Q: What does r²SCAN give for tetragonal Hf₂Zn (I4/mmm)?
A: The resistivity at 300 K of a square wire 8 nm wide in r2SCAN is 37.8 μΩ cm.